First-principles data

Compound & Case & Method & Remark & Result \\
\hline
O at an interstitial position in the asymmetric Σ33 interface between (-2 -13 5)- and (-3 -3 2)-faced bcc Mo grains, 33.6° misorientation & ML-potential energy ranking 3 of 90 (1 = lowest energy), solute loading 0.72 atoms per nm² & PBEsol + Landauer transport & the same calculation in r2SCAN missed its lab check on pure metals' clean boundaries & ΔRA relative to the clean boundary 0.047 fΩ m²; ASR (area-specific resistance) 0.860 fΩ m²; mean electron reflectance with the (-2 -13 5) grain as the incident side 52.3 %; mean electron reflectance with the (-3 -3 2) grain as the incident side 51.5 %; Landauer conductance per unit area 0.6036 ×10¹⁵ S/m² \\
P at the Σ5 (310)[001] symmetric tilt grain boundary in fcc Ir & interstitial, 1.07 solute atoms per nm² & PBEsol + SOC + Landauer transport & the same calculation in r2SCAN missed its lab check on pure metals' clean boundaries; may not be converged & ΔRA relative to the clean boundary -0.039 fΩ m²; ASR (area-specific resistance) 0.787 fΩ m²; mean probability of electron backscattering at the interface 60.6 %; Landauer conductance per unit area 0.7699 ×10¹⁵ S/m² \\
O-decorated (11-21)[1-100] symmetric tilt grain boundary in hcp Ru & interstitial site, solute coverage 2.39 atoms/nm² & PBEsol + Landauer transport & the same calculation in r2SCAN missed its lab check on pure metals' clean boundaries & ΔRA relative to the clean boundary 0.161 fΩ m²; ASR (area-specific resistance) 0.558 fΩ m²; mean probability of electron backscattering at the interface 46.6 %; Landauer conductance per unit area 0.8337 ×10¹⁵ S/m² \\
Co solute at the Σ9 (114)[1-10] STGB in bcc W & on W sites, solute coverage 1.17 atoms/nm² & LDA + Landauer transport & the same calculation in r2SCAN missed its lab check on pure metals' clean boundaries; the functionals differ widely on the added resistance; what a magnetic solute adds depends strongly on the functional; the functionals differ on the solute's moment; may not be converged; its magnetic state is unsure & ΔRA relative to the clean boundary 0.070 fΩ m²; ASR (area-specific resistance) 1.26 fΩ m²; mean probability of electron backscattering at the interface 55.4 %; Landauer conductance per unit area 0.4406 ×10¹⁵ S/m² \\
titanium substituted for silicon at the (110) twin boundary in MnP-structured NiSi & 1.47 solute atoms/nm² & PBEsol + Landauer transport & the same calculation in r2SCAN missed its lab check on pure metals' clean boundaries; may not be converged & ΔRA relative to the clean boundary 0.27 fΩ m²; ASR (area-specific resistance) 1.42 fΩ m²; mean probability of electron backscattering at the interface 46.7 %; Landauer conductance per unit area 0.3286 ×10¹⁵ S/m² \\
Ni at the Σ3(112)[1-10] symmetric tilt GB in fcc Cu & on Cu sites, solute coverage 6.39 atoms/nm² & LAK + Landauer transport & the same calculation in r2SCAN missed its lab check on pure metals' clean boundaries; the solute hardly binds there; the solute's site lies off the boundary plane; may not be converged & ΔRA relative to the clean boundary 0.085 fΩ m²; ASR (area-specific resistance) 0.194 fΩ m²; mean probability of electron backscattering at the interface 17.9 %; Landauer conductance per unit area 0.9238 ×10¹⁵ S/m² \\
Al impurity in a Σ5(001) twist boundary of FCC Rh & on Rh sites, solute coverage 1.38 atoms/nm² & PBEsol + Landauer transport & the same calculation in r2SCAN missed its lab check on pure metals' clean boundaries; may not be converged & ΔRA relative to the clean boundary 0.038 fΩ m²; ASR (area-specific resistance) 0.460 fΩ m²; mean probability of electron backscattering at the interface 52.1 %; Landauer conductance per unit area 1.133 ×10¹⁵ S/m² \\
Co substituting for Si at the Σ3 (112)[1-10] symmetric tilt grain boundary in fluorite CoSi2 & 2.89 solute atoms/nm² & PBEsol + Landauer transport & the same calculation in r2SCAN missed its lab check on pure metals' clean boundaries; what a magnetic solute adds depends strongly on the functional; the functionals differ on the solute's moment; may not be converged; its magnetic state is unsure & ΔRA relative to the clean boundary 0.46 fΩ m²; ASR (area-specific resistance) 2.07 fΩ m²; mean probability of electron backscattering at the interface 62.8 %; Landauer conductance per unit area 0.3040 ×10¹⁵ S/m² \\
S on the Al site at the Σ3 (111)[1-10] symmetric tilt grain boundary of CsCl-type NiAl & 1.76 solute atoms/nm² & r²SCAN + Landauer transport & this method missed its lab check on pure metals' clean boundaries; may not be converged & ΔRA relative to the clean boundary 0.196 fΩ m²; ASR (area-specific resistance) 0.895 fΩ m²; mean probability of electron backscattering at the interface 49.2 %; Landauer conductance per unit area 0.5492 ×10¹⁵ S/m² \\
P on the Ru site at the Σ3 (111)[1-10] symmetric tilt grain boundary of CsCl-type RuAl & 3.24 solute atoms/nm² & PBEsol + Landauer transport & the same calculation in r2SCAN missed its lab check on pure metals' clean boundaries; may not be converged & ΔRA relative to the clean boundary 0.5 fΩ m²; ASR (area-specific resistance) 2.00 fΩ m²; mean probability of electron backscattering at the interface 73.5 %; Landauer conductance per unit area 0.3675 ×10¹⁵ S/m² \\
B in place of Si at the (101) twin boundary in C54-phase TiSi2 & areal solute density 2.49 atoms/nm², lattice parameters ordered a < b < c & PBEsol + Landauer transport & the same calculation in r2SCAN missed its lab check on pure metals' clean boundaries; may not be converged & ΔRA relative to the clean boundary -0.041 fΩ m²; ASR (area-specific resistance) 0.929 fΩ m²; mean probability of electron backscattering at the interface 37.4 %; Landauer conductance per unit area 0.4026 ×10¹⁵ S/m² \\